DFT results

ordered GeSe$_{1.5}$S$_{0.5}$ (Fmm2)
functional: r2SCAN
cell volume per atom: 22.8 Å^3/atom

TiFeCo$_3$Au (R3m)
functional: TM
remark: doubtful: it includes the strain energy of another functional's geometry
ΔH$_f$: -0.16 eV/atom

ordered Sr$_{0.75}$Ca$_{0.25}$Br$_2$ (I4/mmm), -1.5% uniaxial strain along [001]
functional: PBEsol
calculated energy band gap: 3.93 eV

Cs$_2$PdBr$_4$ (cesium tetrabromopalladate(II)) (I4/mmm)
functional: PBEsol
total (electronic + ionic) dielectric constant: 5.1

MnPd$_2$PtO$_6$ (Cmmm)
functional: PBEsol
remark: doubtful: the cell and its end members may not have kept one structure
formation energy referenced to the Cmmm phases of MnPt$_3$O$_6$ and MnPd$_3$O$_6$: -0.865 meV atom⁻¹

TaSnSe2 (P-6m2)
functional: r2SCAN
ΔH$_f$: -0.68 eV/atom

AlB$_4$N$_5$ (I$\bar{4}$m2), -1% uniaxial strain along [110]
functional: evGW0@r2SCAN
calculated energy band gap: 4.65 eV

Mg3In2O6 (R3m)
functional: PBEsol+D3
cell volume per atom: 12.9 Å^3/atom